Simulation summary

Within r2SCAN, hexagonal Li2O2 in P63/mmc is found to have a formation energy of -1.53 eV per atom. Experiment gives it a formation enthalpy of -634.3 kJ/mol (298.15 K).

Ba2Bi in I4/mmm was studied in optB88-vdW, where its theoretical band gap equals 0.00 eV.

Within r2SCAN, the (015) HfTaB2 surface in #38 is found to have a surface energy of 3.15 J/m².

Within r2SCAN, against HSE06's band edges, nickel in an interstitial position in Mg2ZnO3 in #164 is found to have a defect's donor level, below the conduction-band bottom of 1.45 eV and a defect's deepest level, from the nearer band edge of 2.12 eV.

Within r2SCAN, the (10-17) surface of Sc4Te2Se in R-3m (remark: on (10−17), next to Sc) is found to have a barrier to splitting adsorbed H2 in r2SCAN of 0.09 eV, an energy of H2's fragments side by side in r2SCAN of -2.22 eV and a transition-state energy for splitting H2 in r2SCAN of -0.07 eV.

ScHf5N6 in #166 was studied in r2SCAN, where its net magnetic moment equals 0.00 μB per atom.

YInTe2 in #166 (start: HSE06) was studied in GW (G₀W₀@HSE06), where its theoretical band gap equals 0.57 eV.

Within band alignment in G0W0 (on r2SCAN's bands), the (010) surface of HfGeTe4 in Cmc21 is found to have an ionisation energy by G0W0 of 5.18 eV, an electron affinity by G0W0 of 4.42 eV, a barrier for holes from InP by G0W0 at the most stable face of -0.81 eV, a limiting barrier from InP by G0W0 of -0.81 eV and a barrier for electrons from InP by G0W0 at the most stable face of 0.11 eV.